Simulation summary

crystal	symmetry	functional	remark	ΔE_mix vs. Imm2 TaNbP2 and Imm2 TaNbN2 [meV/atom]
triclinic NbTaPN	P1, No. 1	RPBE	doubtful: it includes the strain energy of another functional's geometry	321.2